First-principles data

Within hybrid DFT (HSE06), an Al-on-B substitution in W2B (I4/mcm, No. 140) (1 in every 8 substituted) is found to have a ΔE_sub of 2.2 eV.